{"formula": "ordered Mg2.75Zn2.25Cu", "sg": "Cmmm, no. 65", "xc": "DFT-r2SCAN", "partial DOS of Cu 3d states at EF per eV and Cu atom": 0.047, "partial DOS of Zn 3d states at EF per eV and Zn atom": 0.005}
{"formula": "CaRh5As2", "sg": "Immm, no. 71", "xc": "DFT-r2SCAN", "partial DOS of Ca 3d states at EF per eV and Ca atom": 0.17, "partial DOS of Rh 4d states at EF per eV and Rh atom": 0.69, "partial DOS of As 4s states at EF per eV and As atom": 0.056, "partial DOS of As 4p states at EF per eV and As atom": 0.23}